First-principles data

rutile germania, rhodium substitutional on germanium (Rh_Ge), net magnetization 1 μB (q = 0), 0 μB (q = -1) by r2SCAN (remark: such values missed their lab check) → lattice relaxation energy in charge state 0, starting from the relaxed structure of charge state -1 0.66 eV, dimensionless Huang–Rhys coupling constant S for the defect relaxing in charge state 0 from its charge -1 geometry 8.5, effective mode energy in charge state 0, one-dimensional 0/-1 configuration coordinate 69 meV, lattice relaxation energy in charge state -1, starting from the relaxed structure of charge state 0 0.68 eV, dimensionless Huang–Rhys coupling constant S for the defect relaxing in charge state -1 from its charge 0 geometry 8.5, effective mode energy in charge state -1, one-dimensional 0/-1 configuration coordinate 71 meV